Computed values

r2SCAN ΔSCF on r2SCAN+rVV10 geometries gives a surface Cu atom (bonded to H and 9 Cu; level with the adsorbate-free surface's top heavy atom; one of 2 alike) beside reacted AlH3(NEtMe2) (split into C4H13AlN (on Cu) and H (on Cu)) on uncovered (111) face of copper (1.14 nm⁻² coverage) (remark: its lab check passed, but had no case like this; other products may be lower) a Cu 2p3/2 binding energy (referenced to the Fermi level, calibrated to one measured line) of 932.70 eV, a Cu 2p3/2 binding energy shift relative to the substrate peak of -0.11 eV, a Cu 2p3/2 core-level shift excluding final-state screening, relative to the same line of the substrate of -0.17 eV and a final-state contribution to the Cu 2p3/2 core-level shift relative to the substrate peak of 0.06 eV.